DFT results

crystal	space group	case	theory	remark	result
InGa4AsSb4	Cm	neutral Ga vacancy (site 2 of 4), 30-atom cell	PBEsol0	doubtful	total spin moment ms of the cell 1 μB
barium iron oxide Ba3FeO4	R-3c	point defect Ga_Fe, 1/4 substitution	PBEsol+SOC	doubtful	total spin moment ms of the cell 10.99 μB
low-pressure magnesium boron nitride	-	point defect Cr_Mg (4-fold site), 1/18 substitution	r2SCAN	-	total spin moment ms of the cell 4 μB
gold rhodium oxide AuRhO2	P63/mmc	neutral point defect Au_Rh, 32 atoms per supercell	LDA	doubtful	total spin moment ms of the cell 0.498 μB; maximum spin magnetic moment on a single atom 0.166 μB
barium gold indium oxide Ba2AuInO4	P4/mmm	point defect Co_Au, 1/4 substitution	HLE17	-	total spin moment ms of the cell 2 μB; maximum spin magnetic moment on a single atom 1.876 μB
gallium(II) sulfide	R-3m	point defect Cr_S, x_Cr = 7.14%	rVV10	-	total spin moment ms of the cell 4 μB; maximum spin magnetic moment on a single atom 3.702 μB
Sr3Sn2O7	Cmcm	C substituting for O (site 1 of 4), 1 in 14	r2SCAN+D3(BJ)-ATM	-	total spin moment ms of the cell 2 μB; maximum spin magnetic moment on a single atom 1.248 μB
lutetium pyrosilicate	C2/m	point defect Hf_Lu, 1/6 substitution	MS0	-	total spin moment ms of the cell 1 μB
wolframite-type scandium tantalate	-	point defect Lu_Ta, x_Lu = 25%	PBEsol	-	total spin moment ms of the cell 2 μB; maximum spin magnetic moment on a single atom 0.281 μB
lithium niobite	P63/mmc	point defect Co_Nb, x_Co = 25%	r2SCAN	doubtful: the moment doesn't fit the electron count, so bands are partly filled on this k-mesh	total spin moment ms of the cell 3.724 μB; maximum spin magnetic moment on a single atom 2.881 μB
columbite titanium dioxide	-	point defect Fe_Ti, 1/8 substitution	PBEsol+U	-	total spin moment ms of the cell 4.001 μB; maximum spin magnetic moment on a single atom 3.804 μB
Ba2Sc2O5	P4/mmm	Sr substituting for Sc, 1 in 8	optB88-vdW+U	-	total spin moment ms of the cell 0.998 μB; maximum spin magnetic moment on a single atom 0.150 μB
calcium ruthenium silver oxide Ca2RuAg3O6	C2/m	point defect Hg_Ag (3-fold site), 1/9 substitution	r2SCAN0	not the ground state	total spin moment ms of the cell 8 μB; maximum spin magnetic moment on a single atom 1.978 μB
Y4S3O4	Amm2	point defect F_O (site 2 of 3), 1/12 substitution	r2SCAN	doubtful	total spin moment ms of the cell 1 μB; maximum spin magnetic moment on a single atom 0.173 μB
RbUO3	Pm-3m, no. 221	K substituting for Rb, 1/8 substitution	TASK	-	total spin moment ms of the cell 7.994 μB; maximum spin magnetic moment on a single atom 1.152 μB
FrAg2CuSe2	C2/m	neutral Ag vacancy, 24-atom cell	r2SCAN	doubtful: the moment doesn't fit the electron count, so bands are partly filled on this k-mesh	total spin moment ms of the cell 0.888 μB; maximum spin magnetic moment on a single atom 0.127 μB
K3HWOS4	Pmn21	point defect Ta_W, 1/4 substitution	TM	-	total spin moment ms of the cell 0.993 μB; maximum spin magnetic moment on a single atom 0.170 μB
CoTeBr	Cm	point defect Cl_Te, 1/12 substitution	r2SCAN	-	total spin moment ms of the cell 7 μB; maximum spin magnetic moment on a single atom 2.283 μB
ordered GaSe0.75S0.25	C2/m	point defect P_S, 1/4 substitution	r2SCAN+D4	doubtful: the moment doesn't fit the electron count, so bands are partly filled on this k-mesh	total spin moment ms of the cell 0.562 μB; maximum spin magnetic moment on a single atom 0.137 μB
Ba2LaRuO6	R-3	Ti substituting for La, 1 in 4	PBEsol	not the ground state	total spin moment ms of the cell 11 μB; maximum spin magnetic moment on a single atom 1.653 μB
cesium plutonyl chloride	C2/m	point defect N_O, x_N = 12.5%	r2SCAN	-	total spin moment ms of the cell 7 μB; maximum spin magnetic moment on a single atom 2.278 μB
CaGeO3 perovskite	Pnma	Zn substituting for Ge, 1 in 8	LDA	doubtful: the moment doesn't fit the electron count, so bands are partly filled on this k-mesh	total spin moment ms of the cell 1.86 μB; maximum spin magnetic moment on a single atom 0.186 μB
KGeVCl6	P312	neutral point defect K_i, 27 atoms per supercell	r2SCAN+D3(BJ)-ATM	-	total spin moment ms of the cell 7 μB; maximum spin magnetic moment on a single atom 2.128 μB
chromium disulfide	R3m	point defect Cl_S (site 1 of 2), 1/32 substitution	r2SCAN-L	doubtful	total spin moment ms of the cell 1 μB; maximum spin magnetic moment on a single atom 1.547 μB